{"compound": "bixbyite indium oxide", "system": "Be substitutional on In (Be_In), host In site symmetry: C2, defect charge: -1, relaxed Be position: off-site", "method": "DFT (r2SCAN)", "on-site force constant of Be along the softest direction [eV/Å²]": 7.4, "on-site force constant of Be along the intermediate principal axis [eV/Å²]": 13.2, "on-site force constant of Be along the stiffest direction [eV/Å²]": 15.5}
{"compound": "cubic magnesium oxide", "space_group": "Fm-3m", "system": "Be substitutional on Mg (Be_Mg), neutral charge state, relaxed off-site Be configuration", "method": "DFT-PBEsol", "on-site force constant of Be along the softest direction [eV/Å²]": 6.8, "on-site force constant of Be along the intermediate principal axis [eV/Å²]": 10.5, "on-site force constant of Be along the stiffest direction [eV/Å²]": 10.5}
{"compound": "zinc-blende indium phosphide", "space_group": "F-43m", "system": "Be substitutional on In (Be_In), charge state -1", "method": "DFT-PBEsol", "Be self-force constant (same in all directions) [eV/Å²]": 6.2}
{"compound": "cubic boron nitride", "system": "Be substitutional on B (Be_B), charge state -1", "method": "DFT-PBEsol", "Be self-force constant (same in all directions) [eV/Å²]": 23.6}